{"compound": "gas-phase dissociative electron attachment e⁻ + Si(OH)3(OEt) → Si(OH)3⁻ + OEt", "method": "B2GP-PLYP-D3(BJ)//ωB97X-D3(BJ)", "remark": "not checked against measurements; a structure keeps a stray imaginary mode", "thermochemical threshold at 0 K [eV]": 4.04}
{"compound": "second transition state in the aqueous cleavage of the Si-O bond of Si(CH3)(OH)2-OSiH3 (a cluster model of a low-k organosilicate) by water", "system": "3 further explicit waters, in pure water, associative path; at this point: Si-O breaks and H transfer", "method": "B3LYP-D4/C-PCM", "length of the Si–O bond to the leaving group [Å]": 1.940, "imaginary frequency magnitude [cm^-1]": 495}